FeZn8 (I4/mmm); r2SCAN meta-GGA; nearest neighbours (Zn–Zn): 2.66 Å; nearest neighbours (Fe–Zn): 2.67 Å
Ti2Nb3Cu2 (C2/m); r2SCAN meta-GGA; magnetisation: 0.18 T; spin polarisation at Fermi level: 6 %
Zr2Ru3Si4 (C2/c, no. 15); r2SCAN meta-GGA; electrons per atom (filled shells, Zr 4d): 3.1; band centre from the Fermi level (filled shells, Zr 4d): -2.97 eV; electrons per atom (filled shells, Ru 4d): 7.5; band centre from the Fermi level (filled shells, Ru 4d): -3.29 eV; electrons per atom (filled shells, Si 3p): 2.7; band centre from the Fermi level (filled shells, Si 3p): -4.48 eV
Ta3NbRu (C2/m); r2SCAN meta-GGA; field gradient Vzz (Nb): 4.78 ×10²¹ V/m²; field gradient's asymmetry (Nb): 0.24; quadrupole coupling size (Nb): 37.0 MHz; highest NQR line (Nb): 6.13 MHz; field gradient Vzz (Ru): -4.25 ×10²¹ V/m²; field gradient's asymmetry (Ru): 0.01
Y6NiTe5 (C2/m, no. 12); r²SCAN+rVV10; sunlight absorbed by an opaque piece: 66 %; daylight through a 10 nm film: 58 %; width of hyperbolic range: 0.00 eV; mean interband ε2 from 800 to 2500 nm: 14
Rh5GaAl4 (P4/mmm); r2SCAN meta-GGA; mean interband ε2 from 800 to 2500 nm: 19
Ca2IrPd3Ga4 (P-4m2, no. 115); r2SCAN meta-GGA; resistivity times mean free path along worst axis: 21.3 ×10⁻¹⁶ Ω m²
Sc12MgFe6 (Im-3, no. 204); r2SCAN meta-GGA; plasma frequency: 1.88 eV; rms Fermi velocity: 1.66 ×10⁵ m/s; resistivity times mean free path: 25.2 ×10⁻¹⁶ Ω m²; spin polarisation of current: 23 %
CsLi3Ca4Br12 (Im-3, no. 204); r²SCAN+rVV10; mean Bader charge (Cs): 0.84 e; mean Bader charge (Li): 0.92 e; mean Bader charge (Ca): 1.56 e; mean Bader charge (Br): -0.82 e
BaAl2Br8 (P2/c, no. 13); r²SCAN+rVV10; mean Bader charge (Ba): 1.59 e; mean Bader charge (Al): 2.36 e; mean Bader charge (Br): -0.79 e
CsTa(PO4)2 (C2/m); r2SCAN meta-GGA; field gradient Vzz (Cs): 4.50 ×10²¹ V/m²; field gradient's asymmetry (Cs): 0.41; quadrupole coupling size (Cs): 0.373 MHz; highest NQR line (Cs): 0.079 MHz; field gradient Vzz (Ta): 6.09 ×10²¹ V/m²; field gradient's asymmetry (Ta): 0.83
CdMn3I8 (R-3m, no. 166); r²SCAN+U+rVV10; electron mass (in the ab plane): 0.33 m_e; electron mass (along c): 0.74 m_e
(PCl4)(Cl3) (P-421m, no. 113); r²SCAN+rVV10 shifted to the HSE06 gap; refractive index at 589 nm (across c): 1.99; refractive index at 589 nm (along c): 1.83
YNb3S6 (P63/mcm); r2SCAN meta-GGA; bulk over shear modulus: 1.58; longitudinal sound speed: 6.08 km/s; transverse sound speed: 3.56 km/s; mean sound speed: 3.95 km/s; Debye temperature: 432 K; minimum lattice thermal conductivity: 0.99 W/(m K)
Rb5Au4 (P21/c, no. 14); r2SCAN meta-GGA; volume: 38.7 Å³/atom
HgCdS2 (Pmn21, no. 31); r²SCAN+rVV10; electron density of states mass: 0.087 m_e; effective density of conduction states at 300 K: 6.4e+17 per cm³; distance to the next conduction band: 1.53 eV; hole mass: 0.85 m_e; hole density of states mass: 1.0 m_e; effective density of valence states at 300 K: 2.6e+19 per cm³